We ran r²SCAN + SOC on FrGa3Cl8 (space group C2/m) and found that its spin splitting of the valence band is 0.00 meV, its valence-band spin-splitting coefficient α is 0.00 eV Å, its conduction-band spin splitting Δc is 0.00 meV and its SOC-induced spin-splitting parameter α (conduction band) is 0.00 eV Å.
We ran r²SCAN + SOC on sodium indium tungstate (NaInW2O8) (space group P2/c) and found that its spin splitting of the valence band is 0.00 meV, its valence-band spin-splitting coefficient α is 0.00 eV Å, its conduction-band spin splitting Δc is 0.00 meV and its SOC-induced spin-splitting parameter α (conduction band) is 0.00 eV Å.
When C13H10BrNO (space group P-1) is calculated with r²SCAN + SOC, the spin splitting of the valence band is 0.00 meV, the valence-band spin-splitting coefficient α is 0.00 eV Å, the conduction-band spin splitting Δc is 0.00 meV and the SOC-induced spin-splitting parameter α (conduction band) is 0.00 eV Å.
We ran r²SCAN + SOC on C12H10N2 (space group Pc) and found that its spin splitting of the valence band is 0.00 meV and its conduction-band spin splitting Δc is 0.00 meV.